First-principles data

At the MACE-MPA-0 (machine-learned potential) level, Sr2TiSnO6 in P4/mmm, no. 123 (at 7.5 GPa) shows a mean atomic volume of 12 Å³/atom. According to LDA, Ba2FeWO6 in Fm-3m has a total magnetic moment per atom of 0.4 μB/atom. At the PBE+SOC level, ordered CsCd0.5Hg0.5Cl3 in Fm-3m, no. 225 shows an electron band mass of 0.19 m_0. At the r2SCAN level, AgHg2GaS4 in Pmn21 shows an electron band mass of 0.09 m_0.